Within DFT-PBEsol, orthorhombic HfTi3N2 (No. 38) (+0.5% biaxial strain in the (010) plane) is found to have a cell parameter a of 3.080 Å, a unit-cell parameter b of 6.932 Å, a cell length c of 7.246 Å, a volumetric mass density of 7.515 g/cm³, a mean NN distance of 2.095 Å and a minimum first-shell distance around N of 2.076 Å.
cubic Fe3GaC (No. 221) (spins alternating (111) planes) was studied in DFT-PBEsol, where its atomic volume equals 10.3 Å3/atom.
orthorhombic Ba2CrGaO5 (No. 74) was studied in PBE+U, where its total magnetic moment per atom equals 0.00 μB per atom.
Within PET-MAD-S 1.6 (machine-learned potential), trigonal Cs2TiWBr6 (No. 164) (remark: without LO-TO splitting) is found to have an ω_max(Γ) of 225 cm-1.
RuCoAl2 (P4/mmm) was studied in DFT-PBE, where its lowest zone-center optical phonon frequency (negative if imaginary) equals 174.4 cm-1.
Within HSE06@PBE, trigonal Al2SeS (No. 156) is found to have a theoretical bandgap energy of 2.05 eV.
tetragonal Fe6CoPt (No. 123) was studied in PET-OMat-S (machine-learned potential), where its atomic volume equals 12.3 Å3/atom.
monoclinic HfZrSe4 (No. 11) (-2% uniaxial strain along [100]) was studied in DFT (r2SCAN), where its strain energy per atom equals 2.498 meV/atom and its uniaxial normal stress (compression negative) equals -1.671 GPa.
Within DFT-PBE, trigonal Zn2SeTe (No. 156) is found to have a CBM effective mass of 0.08 m_0.
orthorhombic PdCoB (No. 69) was studied in SCAN (remark: doubtful), where its atomic volume equals 10.4 Å3/atom.
tetragonal Ca2BiNbO6 (No. 123) was studied in DFT (r2SCAN) (remark: doubtful), where its mean density of states in a window of roughly ±0.2 eV centred on EF equals 0.139 states/eV per atom.
Within optB88-vdW, hexagonal Ca2STe (No. 187) is found to have a lowest zone-center optical phonon frequency (negative if imaginary) of 65.04 cm-1.